Simulation summary

With r2SCAN on HSE06 geometries, we obtain for interstitial Cu in zinc-blende SiGe (F-43m) (an ordered alloy, charge 0, spin 1/2, about Td symmetry, nucleus: Si with 4 Ge at 2.40 Å, 7.21 Å from the atom with the most spin, mean of 4 alike) (remark: probably depends on the cell's size) an atomic spin population (Voronoi partitioning) of 0.003 electrons.
Calculations on the C–vacancy pair (VSi–CSi) in c-Si (charge +1, spin 1/2, about C3v symmetry, nucleus: Si with 4 Si at 2.35 to 2.41 Å, 3.75 Å from the atom with the most spin, mean of 6 alike) with r2SCAN on HSE06 geometries (remark: sensitive to the k-mesh; the isotropic part lacks core polarization) yield an isotropic ²⁹Si hyperfine parameter A$_{iso}$ of -7.76 MHz and an anisotropic part b of the silicon-29 hyperfine interaction (where A∥ = a + 2b) of -1.52 MHz.
Calculations on B-doped wurtzite AlN with B on 16.7% of cation sites ((0001) film at 0% biaxial strain, one quasi-random Al40B8N48 cell) with r2SCAN (remark: not checked against measurements) yield a static dielectric tensor component ε$_{11}$ = ε$_{22}$ at constant strain (3 ∥ c) of 8.73 and a low-frequency dielectric constant for E ∥ c, clamped cell of 10.12.
Calculations on a Pt atom (bonded to 3 C, and to 2 Al and 2 Ru of the surface) of intact adsorbed Pt(MeCp)Me3 on bare, unpassivated (110) RuAl (coverage 1.00 per nm²) with RPBE ΔSCF on r2SCAN+rVV10 geometries (remark: its lab check passed, but had no case like this; partly dissociated, with a bond stretched by over 18%; its calibration, in a metal, may not carry over; at best metastable, as a reacted form is lower; less sure for a transition metal in a compound) yield a Pt 4f7/2 BE (vs. E$_F$, one-point calibration to experiment) of 72.07 eV.
Calculations on chlorine interstitial (Cl_i) in a-In-Ga-Zn-O with In:Ga:Zn = 1:1:2 (at a site where it rests at charge -1 as a chloride ion, with Cl bonded to Ga at 2.61 Å, In at 2.62 Å, In at 2.70 Å, Fermi level at the conduction band minimum, against ½Cl2) with HSE06 (remark: a learned potential made the glass; not checked against measurements; one site in one model) yield a charged-state formation energy (q = -1) of -0.98 eV.
Calculations on the etch step NF3(g) → F (on 1 Mg) + NF2 (on 3 Mg and 1 O) (NF3 breaking its N-F bond) on bare MgO(100) (1.41 nm² cell) with r2SCAN+rVV10 yield an out-of-plane dipole change per cell with the reaction products still adsorbed (relative to the surface before reaction, positive outwards) of -0.90 e Å.
Calculations on hexagonal 4H-PrScO$_3$ (stress-free) with PBEsol (remark: not checked against measurements; the 4H hexagonal cell's phonons weren't tested) yield an energy above the perovskite phase of 600.4 meV per formula unit.
Calculations on MoF6 adsorbed on a full inhibitor layer of acetylacetone (enol) (bound by Hacac → C5H7O2* + ½ H2; 3.4 per nm²), less one molecule per cell, on bare TiN(100) (1.78 nm² cell) with r2SCAN+rVV10 yield a closest approach of the molecule's F to any surface Ti atom of 1.96 Å, an elevation of the precursor's Mo above the highest non-hydrogen atom of the undisturbed layer of -1.0 Å and a net molecular charge in the adsorbed state (Bader partitioning) of -1.65 e.
Calculations on the reaction O-H* + SiCl4 → O-SiCl3* + HCl on amorphous SiO$_2$ surface with an OH density of 4.1 nm⁻² (1.45 nm² cell) with r2SCAN+rVV10 (remark: this method missed its lab check on barriers; one patch of a glass that a learned potential made; the adsorbed and transition states count from slightly different forms of the surface; the slab has a lower form) yield a transition-state energy relative to the adsorbed state of 1.10 eV.
Calculations on the aqueous cleavage of the Si-Si bond of SiH3-SiH3 (a cluster model of silicon) by HO2⁻ (keeping its O-O bond) (3 further explicit waters, etchant at 1 mol/L, associative path) with ωB97M-V/SMD//B3LYP-D4 (remark: this method missed its lab check; the change with temperature is unreliable) yield a Gibbs energy of activation at 80 °C taken as the largest increase from the reactants or any preceding minimum of 67.8 kJ mol⁻¹ and a log₁₀(k$_{TST}$/s⁻¹) per bond (80 °C, [etchant] = 1 M) of 2.8.
With scalar-relativistic r2SCAN, we obtain for an isolated Mg⁰–Xe⁰ atom pair (lowest electronic state found, positive if the Xe end is positive) a dipole moment at a separation of 3 Å of 2.42 D, a dipole moment at a separation of 3.25 Å of 1.67 D, a dipole moment at a separation of 3.5 Å of 1.10 D, a dipole moment at a separation of 3.75 Å of 0.70 D and a dipole moment at a separation of 4 Å of 0.43 D.
Calculations on gaseous Ge(NMe2)⁻ (anion of: (dimethylamido)germanium) with ωB97M-V//ωB97X-D3(BJ) (remark: a ground state's spin is unsure) yield a spin multiplicity of the lowest electronic state of 3.
Calculations on the reaction Hf(NMe2)4 → C8H23HfN4* + H* (by C-H scission; Hf(NMe2)4 = tetrakis(dimethylamido)hafnium) at a full inhibitor layer of bis(dimethylamino)dimethylsilane (bound by SiMe2(NMe2)2 → SiC6H17N2* + ½ H2; 1.2 per nm²), less one molecule per cell, on clean Pt(111) (1.67 nm² cell) with rev-vdW-DF2//r2SCAN+rVV10 (remark: not checked against measurements) yield an E$_{TS}$ relative to the separated reactants of -1.67 eV, a transition-state energy relative to the adsorbed state of 0.98 eV, an inhibitor-induced shift in transition-state energy (inhibited minus uninhibited surface, each at its best site) of 1.10 eV and a ΔE, separated reactants → adsorbed products of -2.72 eV.
Calculations on OH⁻-induced splitting of SiH(GeH$_3$)$_2$-GeH$_3$ (SiGe model cluster) at its Si–Ge bond under aqueous conditions (3 further explicit waters, etchant at 1 mol/L, associative path) with ωB97M-V/SMD//B3LYP-D4 (remark: this method missed its lab check; ωB97M-V's barriers for Ge and SiGe are far above those from measured etch rates) yield a gas-phase electronic contribution to the activation free energy at 25 °C of -94.4 kJ mol⁻¹, a ΔΔG‡_solv (continuum model, 25 °C) of 79.7 kJ mol⁻¹, a zero-point energy contribution to the Gibbs free energy of activation at 25 °C of 11.2 kJ mol⁻¹, a thermal enthalpy correction to ΔG‡ (excluding ZPE) at 25 °C of -2.4 kJ mol⁻¹ and an activation entropy term −TΔS‡ at 25 °C of 60.4 kJ mol⁻¹.
With scalar-relativistic LDA, we obtain for an isolated pair of neutral Rh and W atoms (lowest electronic state found, relative to the separate atoms) (remark: not checked against measurements; lacks spin-orbit coupling, which matters here) a two-body interaction energy at 1.8 Å separation of -4.237 eV and a two-body interaction energy at 2 Å separation of -5.964 eV.
With HSE06, we obtain for an adatom of O on free-standing monolayer GeS (puckered) (remark: the defect holds the carrier little better than the perfect sheet does; the same atoms are lower as another defect; an unsure charge correction; such values missed their lab check) a (0/2+) defect level above the top of the valence band of -0.26 eV, a (0/2+) defect level below the bottom of the conduction band of 2.71 eV and a (+2/0) transition level referenced to vacuum of -5.85 eV.
With r2SCAN, we obtain for near-interface oxygen vacancy in a-HfO$_2$/a-InGa$_3$Zn$_2$O$_8$ (6.3 Å into the amorphous InGa3Zn2O8 from interface 2, at a site bonded to 3 Ga + 1 Zn, Fermi level at the VBM of amorphous InGa3Zn2O8, against O2 molecules) (remark: one site in one model; a nearby site is lower; a lower state of another sort isn't counted; a lower structure may be missing; not checked against measurements) a ΔH$_f$ (q = +2) of 1.28 eV.
With optB88-vdW on rev-vdW-DF2 geometries, we obtain for an ordered monolayer of the phosphonic acid C11H23O3P (R-PO(OH)2 → RPO3H* + ½ H2, R = undec-10-enyl) on clean Mo(110) (3.58 molecules per nm², 1 per cell) (remark: not checked against measurements; noisy by about 0.05 eV) a work function Φ of the uncoated substrate of 4.85 eV.
With r2SCAN+rVV10, we obtain for erbium-doped ZrO$_2$ in the polar Pca2_1 phase, Er on 6.25% of cation sites with compensating V_O on 1.56% of O sites ((111) film at 0% biaxial strain, one quasi-random Zr30Er2O63 cell, single domain, axis 1 the long one and 3 along the polarization as counted from fluorite) (remark: not checked against measurements) an elastic stiffness constant C$_{11}$ of 360 GPa, an elastic stiffness constant C$_{22}$ of 376 GPa, an elastic stiffness constant C$_{33}$ of 371 GPa, an elastic stiffness constant C$_{23}$ of 126 GPa, an elastic stiffness constant C$_{13}$ of 113 GPa and an elastic stiffness constant C$_{12}$ of 146 GPa.
Calculations on cyclo-[CH(SiCl)CHCHCHCH] on Si-terminated TaSi$_2$(10$\bar{1}$2) with rev-vdW-DF2 (remark: this method missed its lab check) yield a formation energy with HCl(g), SiH$_4$(g), CH$_4$(g) and H$_2$(g) as reference species of 3.66 eV.
With RPBE//r2SCAN+rVV10, we obtain for the reaction ZnCl* + F* + HCl(g) → ZnCl2* + HF(g) at the added Zn atom (originally bonded to 5 F) on ZnF2(110) with one added ZnF2 unit (1.65 nm² cell) (remark: not checked against measurements) a reaction energy of ligand uptake of -0.22 eV.
Calculations on the gas-phase dissociation ZrF4(NMe3) → ZrF4 + NMe3 with B2GP-PLYP-D3(BJ)//ωB97X-D3(BJ) (remark: not checked against measurements) yield a BDE(0 K) of 1.25 eV.
Calculations on the gas-phase dissociation GeH2(NMe2)2 → GeH(NMe2)2 + H with ωB97M-V//ωB97X-D3(BJ) (remark: not checked against measurements) yield a BDE(0 K) of 3.40 eV.
Calculations on an O vacancy near the interface of amorphous Al2O3 on amorphous InGa3Zn2O8 (5.2 Å into the amorphous Al2O3 from interface 1, total charge +2, reaction: H in the O vacancy + H on a nearby anion → the vacancy + H2) with r2SCAN (remark: one path at one site in one model; the H2 is bound to the site; the products have a lower arrangement; not checked against measurements) yield a reverse activation energy of 0.10 eV.
Calculations on one Ir atom on suspended single-layer 1T-TiS$_2$ with a closest-spaced pair of V_S, one per face (at the transition state for passing through) with r2SCAN+rVV10 yield an energy cost of deforming the sheet of 1.46 eV.
Calculations on the reaction Si$_3$H$_8$(g) + e⁻ → Si$_2$H$_5$⁺(g) + SiH$_3$⁻(g) + e⁻ with B2GP-PLYP-D3(BJ)//ωB97X-D3(BJ) (remark: not checked against measurements) yield a thermochemical onset at 0 K of 9.47 eV.
With HSE06, we obtain for N at the F position (NF) in cubic calcium fluoride CaF$_2$ (Fm$\bar{3}$m) (remark: the host's gap may be too narrow) a (2-/-) defect level above the top of the valence band of 7.25 eV and a (2-/-) defect level below the bottom of the conduction band of 2.19 eV.
Calculations on an adlayer of NH on N-terminated ε-TaN(10-11) (1.12 nm² cell) with RPBE//rev-vdW-DF2 (remark: not checked against measurements; the surface itself rearranges; a forced packing, past saturation; lies above a mixture of thinner and denser layers in rev-vdW-DF2) yield an adlayer formation energy per adsorbate at 14.3/nm², with gaseous NH$_3$ and H$_2$ as reference states of 0.84 eV.
Calculations on the first intermediate in the aqueous oxidation of the Si-Sb bond of SiH2(OH)-SbH2 (a cluster model of antimony-doped silicon) by H2O2 (3 further explicit waters, etchant at 1 mol/L, multistep oxidation; at this point: adduct) with ωB97M-V/SMD//B3LYP-D4 yield a Wiberg bond index of the Si–Sb bond to the leaving group of 0.88, a central Si atomic charge (IAO) of 0.92 e and an intrinsic atomic orbital (IAO) charge of the departing antimony of 0.08 e.
Calculations on TiBr adsorbed on the Al-terminated Al$_3$Ti(110) surface with optB88-vdW//rev-vdW-DF2 (remark: the same calculation in rev-vdW-DF2 missed its lab check; the program warned about an electronic state) yield a reaction energy of formation from solid titanium, gaseous HBr and gaseous H$_2$ of -1.68 eV.
Calculations on interstitial Mo in amorphous Zn$_2$SiO$_4$ (mean over cells' lowest sites) with PBEsol on r2SCAN geometries (remark: not checked against measurements; a learned potential made the glass) yield a (3+/4+) defect level above the top of the valence band of 0.83 eV.
Calculations on the surface reaction SiCl$_2$N(C(CH$_3$)(NCH(CH$_3$)$_2$))(CH(CH$_3$)$_2$)(ads) → SiClN(C(CH$_3$)(NCH(CH$_3$)$_2$))(CH(CH$_3$)$_2$)(ads) + Cl(ads) on NiSi(111) with Ni/Si termination with optB88-vdW//rev-vdW-DF2 (remark: the same calculation in rev-vdW-DF2 missed its lab check; the barrier may be too low, as DFT didn't follow the whole path) yield an E$_a$ from the adsorbed reactant of 0.36 eV.